First-principles data

| Crystal | Space group | Theory | Result |
|---|---|---|---|
| NaLa₃SiS₇ | No. 173 | r2SCAN | conduction-band density-of-states effective mass 2.0 m_0; CB effective density of states at 300 K 7.2e+19 per cm³; energy separation to the next conduction band 0.40 eV; hole effective mass mp* 1.5 m_0; mdh* 1.7 m_0; valence-band effective DOS at 300 K 5.4e+19 per cm³ |
| TlCaTeBr | No. 160 | r2SCAN+rVV10 | conduction-band density-of-states effective mass 4.7 m_0; CB effective density of states at 300 K 2.6e+20 per cm³; energy separation to the next conduction band 0.41 eV; hole effective mass mp* 0.69 m_0; mdh* 0.80 m_0; valence-band effective DOS at 300 K 1.8e+19 per cm³ |
| potassium magnesium uranium sulfide (K₂MgUS₄) | No. 10 | r2SCAN+rVV10 | conduction-band density-of-states effective mass 2.8 m_0; CB effective density of states at 300 K 1.2e+20 per cm³; energy offset of the next same-spin conduction band 0.16 eV; energy distance to the bottom of the conduction band of opposite spin 0.85 eV; hole effective mass mp* 1.7 m_0; mdh* 3.1 m_0 |
| rubidium nickel palladium fluoride (RbNiPdF₆) | No. 5 | r2SCAN+U | conduction-band density-of-states effective mass 10 m_0; CB effective density of states at 300 K 8.5e+20 per cm³; energy offset of the next same-spin conduction band 3.87 eV; energy distance to the bottom of the conduction band of opposite spin 0.52 eV; hole effective mass mp* 19 m_0; mdh* 12 m_0 |
| strontium yttrium tantalate (Sr₂YTaO₆) | No. 12 | r2SCAN | conduction-band density-of-states effective mass 1.1 m_0; CB effective density of states at 300 K 2.7e+19 per cm³; energy separation to the next conduction band 0.20 eV; hole effective mass mp* 3.2 m_0; mdh* 8.6 m_0; valence-band effective DOS at 300 K 6.3e+20 per cm³ |
| potassium aluminum tungsten oxide (K₅AlW₆O₂₂) | No. 5 | r2SCAN | conduction-band density-of-states effective mass 3.0 m_0; CB effective density of states at 300 K 1.3e+20 per cm³; energy separation to the next conduction band 0.05 eV; hole effective mass mp* 34 m_0; mdh* 11 m_0; valence-band effective DOS at 300 K 9.6e+20 per cm³ |
| FrEuBr3 | Cmcm | r2SCAN+rVV10 | conduction-band density-of-states effective mass 0.55 m_0; CB effective density of states at 300 K 1e+19 per cm³; energy offset of the next same-spin conduction band 0.02 eV; energy distance to the bottom of the conduction band of opposite spin 0.29 eV; hole effective mass mp* 35 m_0; mdh* 25 m_0 |
| C₅H₄NBr₃ | No. 12 | r2SCAN+rVV10 | conduction-band density-of-states effective mass 13 m_0; CB effective density of states at 300 K 1.2e+21 per cm³; energy separation to the next conduction band 0.00 eV; hole effective mass mp* 1.7 m_0; mdh* 2.0 m_0; valence-band effective DOS at 300 K 7.2e+19 per cm³ |
| silver dimolybdate (Ag₂Mo₂O₇) | No. 2 | r2SCAN | conduction-band density-of-states effective mass 4.2 m_0; CB effective density of states at 300 K 2.2e+20 per cm³; energy separation to the next conduction band 0.04 eV; hole effective mass mp* 3.4 m_0; mdh* 3.9 m_0; valence-band effective DOS at 300 K 1.9e+20 per cm³ |
| rubidium copper manganese chloride (RbCu₂MnCl₈) | No. 2 | r2SCAN+U+rVV10 | conduction-band density-of-states effective mass 5.7 m_0; CB effective density of states at 300 K 3.4e+20 per cm³; energy offset of the next same-spin conduction band 0.10 eV; hole effective mass mp* 4.0 m_0; mdh* 6.5 m_0; valence-band effective DOS at 300 K 4.2e+20 per cm³ |
| GaPH₄Cl₄ | No. 88 | r2SCAN+rVV10 | conduction-band density-of-states effective mass 0.57 m_0; CB effective density of states at 300 K 1.1e+19 per cm³; energy separation to the next conduction band 0.83 eV; hole effective mass mp* 6.0 m_0; mdh* 9.6 m_0; valence-band effective DOS at 300 K 7.5e+20 per cm³ |
| rubidium titanium antimonide (Rb₂TiSb₂) | No. 72 | r2SCAN+rVV10 | conduction-band density-of-states effective mass 4.1 m_0; CB effective density of states at 300 K 2.1e+20 per cm³; energy separation to the next conduction band 0.00 eV; hole effective mass mp* 0.42 m_0; mdh* 1.2 m_0; valence-band effective DOS at 300 K 3.4e+19 per cm³ |